Computed values

## MoSnSe4 (P-3m1)
PET-MAD-S 1.6 (machine-learned potential) results
remark: doubtful: it includes the strain energy of another functional's geometry
formation energy per atom: -0.33 eV atom⁻¹

## Zn2HgTe3 (I-4m2)
PET-OMat-S (machine-learned potential) results
formation energy per atom: -0.36 eV atom⁻¹